DFT results

- Hf2O (Pnnm): HSE12s average volume per atom 15.3 Å3/atom
- InAgGeSe4 (I-4, #82): r2SCAN minimum optical phonon frequency ω_min at the Γ point (imaginary modes negative) 45.80 cm^-1, average high-frequency dielectric constant 7.648, direction-averaged lattice contribution to the thermal conductivity at room temperature 2.236 W m-1 K-1, 300 K lattice thermal conductivity (LTC) transverse to the c axis 2.245 W m-1 K-1, lattice contribution to the c-axis thermal conductivity at room temperature 2.219 W m-1 K-1, average lattice thermal conductivity of the isotopically pure crystal at room temperature 2.251 W m-1 K-1